First-principles data

When KClF [I4/mmm] is calculated with r²SCAN, the electron mass (in the ab plane) is 4.5 m_e and the electron mass (along c) is 1.0 m_e.
When TaCaCsS<sub>4</sub> [P2<sub>1</sub>/m, #11] is calculated with r2SCAN+rVV10, the electron mass (along b) is 0.74 m_e, the electron mass (at 4° from [10−1]) is 2.8 m_e and the electron mass (at 16° from [101]) is 4.5 m_e.
When Li4CeNp3S8 [R-3m] is calculated with r²SCAN, the electron mass (in the ab plane) is 0.38 m_e and the electron mass (along c) is 0.61 m_e.
We ran r2SCAN+rVV10 on HoLiNa<sub>2</sub>Cl<sub>6</sub> [R3, #146] and found that its electron mass (in the ab plane) is 3.4 m_e and its electron mass (along c) is 16 m_e.
When SmLa<sub>2</sub>K<sub>3</sub>S<sub>6</sub> [C2/m, #12] is calculated with r2SCAN+rVV10, the electron mass (along b) is 0.62 m_e, the electron mass (at 6° from a) is 0.63 m_e and the electron mass (at 6° from the normal to the ab plane) is 0.71 m_e.
We ran r2SCAN+U on NiCr2O4 [I41/amd] and found that its electron mass (in the ab plane) is 2.3 m_e and its electron mass (along c) is 7.2 m_e.
We ran r2SCAN+U+rVV10 on CrLiBr<sub>4</sub> [P2/m, #10] and found that its electron mass (along b) is 0.94 m_e.
When Hg<sub>2</sub>PbRb<sub>2</sub>Se<sub>4</sub> [C2/m, #12] is calculated with r2SCAN+rVV10, the electron mass (along b) is 0.19 m_e, the electron mass (at 22° from the normal to the ab plane) is 0.49 m_e and the electron mass (along [10−1]) is 1.0 m_e.
We ran r2SCAN+rVV10 on Tl<sub>2</sub>FrCl<sub>3</sub> [I4/mmm, #139] and found that its electron mass (in the ab plane) is 0.40 m_e and its electron mass (along c) is 29 m_e.
We ran r²SCAN on CsRh(HF2)F4 [P-1] and found that its electron mass (at 2° from [11−1]) is 12 m_e.
When SnS2 [P63/mmc] is calculated with r2SCAN+rVV10, the electron mass (in the ab plane) is 0.37 m_e and the electron mass (along c) is 1.1 m_e.
When C<sub>2</sub>H<sub>6</sub>NI<sub>2</sub> [P-1, #2] is calculated with r2SCAN+rVV10, the electron mass (at 20° from the normal to the bc plane) is 0.80 m_e, the electron mass (at 4° from [111]) is 8.8 m_e and the electron mass (at 6° from [01−1]) is 29 m_e.